Task: estimate the r²SCAN result for Ga$_{5}$SbP$_{4}$As$_{2}$ (Cm, no. 8) (remark: doubtful: it includes the strain energy of another functional's geometry).
Answer: E$_{f}$ -0.3 eV atom⁻¹

Task: estimate the GGA-PBE result for Ti$_{5}$TaC$_{6}$ (C2/m, no. 12).
Answer: E$_{f}$ -0.9 eV atom⁻¹

Q: What does GGA-PBEsol give for Hf2Nb3N5 (R-3m) (remark: doubtful: it includes the strain energy of another functional's geometry)?
A: The E$_{f}$ is -1.7 eV atom⁻¹.

Q: What does GGA-PBEsol give for Sc$_{2}$GaBiO$_{6}$ (Cm, no. 8)?
A: The E$_{f}$ is -2.5 eV atom⁻¹.

Task: estimate the DFT-LDA result for α-quartz SiO2 (P3221).
Answer: E$_{f}$ -3.0 eV atom⁻¹
Experiment gives it a formation enthalpy of -910.94 kJ/mol, or -3.1471 eV/atom (alpha quartz).

Q: What does PET-OMAD-S (machine-learned potential) give for ScPb$_{2}$AsS$_{6}$ (Fm-3m, no. 225)?
A: The E$_{f}$ is -0.4 eV atom⁻¹.

Q: What does RPBE give for ReMo2TiS8 (P3m1, trigonal) (remark: doubtful: it includes the strain energy of another functional's geometry)?
A: The E$_{f}$ is -0.7 eV atom⁻¹.

Task: estimate the PET-OMAD-S (machine-learned potential) result for Pb$_{3}$VN$_{3}$ (Cmcm, no. 63).
Answer: E$_{f}$ 0.2 eV atom⁻¹

Task: estimate the GGA-PBE result for HfZrRe$_{2}$Si$_{2}$ (Amm2, no. 38).
Answer: E$_{f}$ -0.8 eV atom⁻¹

Q: What does SevenNet-l3i5 (machine-learned potential) give for CaCuOTe (Pmmm)?
A: The E$_{f}$ is -0.8 eV atom⁻¹.

Q: What does rev-vdW-DF2 give for TaWO$_{4}$ (I-4m2, no. 119)?
A: The E$_{f}$ is -2.4 eV atom⁻¹.

Q: What does revTPSS give for rhombohedral AgBiSe2 (R-3m) (remark: doubtful: it includes the strain energy of another functional's geometry)?
A: The E$_{f}$ is -0.3 eV atom⁻¹.
In experiments on AgBiSe2 (P-3m1), the formation enthalpy is -94.1 kJ/mol (298 K, EMF).

Q: What does RPBE give for PNbSe4 (Cmmm) (remark: doubtful: it includes the strain energy of another functional's geometry)?
A: The E$_{f}$ is -0.1 eV atom⁻¹.

Q: What does MACE-MPA-0 (machine-learned potential) give for Ta$_{3}$W$_{5}$ (Pmmm, no. 47)?
A: The E$_{f}$ is -0.1 eV atom⁻¹.

Task: estimate the PET-OMAD-S (machine-learned potential) result for PbGeSSe (R3m, no. 160).
Answer: E$_{f}$ -0.4 eV atom⁻¹

Q: What does MACE-MPA-0+D3(BJ) (machine-learned potential) give for Ce$_{2}$SnPbO$_{6}$ (R3, no. 146)?
A: The E$_{f}$ is -2.6 eV atom⁻¹.

Task: estimate the PET-OMat-S (machine-learned potential) result for wurtzite ZnS (P63mc) (started as wurtzite).
Answer: E$_{f}$ -0.8 eV atom⁻¹
Experimentally, ZnS (sphalerite, F-43m) has a formation enthalpy of -205.98 kJ/mol (298.15 K).

Task: estimate the GGA-PBEsol result for TiCrO$_{3}$ (R-3, no. 148).
Answer: E$_{f}$ -2.5 eV atom⁻¹

Q: What does GGA-PBE give for Sr$_{2}$Pt$_{5}$Cd$_{5}$ (P-6m2, no. 187)?
A: The E$_{f}$ is -0.5 eV atom⁻¹.

Task: estimate the DFT-LDA result for WMoC (R3m, no. 160) (remark: doubtful: it includes the strain energy of another functional's geometry).
Answer: E$_{f}$ -0.1 eV atom⁻¹

Q: What does PET-OMat-S (machine-learned potential) give for IrCuAl (F-43m)?
A: The E$_{f}$ is 0.0 eV atom⁻¹.

Q: What does r²SCAN give for Zn$_{6}$S$_{2}$Se$_{3}$Te (P3m1, no. 156) (remark: doubtful: it includes the strain energy of another functional's geometry)?
A: The E$_{f}$ is -0.8 eV atom⁻¹.

Task: estimate the r²SCAN result for Ta2NbWS8 (P2/m) (remark: doubtful: it includes the strain energy of another functional's geometry).
Answer: E$_{f}$ -0.9 eV atom⁻¹

Q: What does DFT-LDA give for BaSO$_{4}$ (Cmcm, no. 63)?
A: The E$_{f}$ is -2.5 eV atom⁻¹.
When BaSO4 (barite, Pnma) is measured, the formation enthalpy is -1465 kJ/mol (298 K).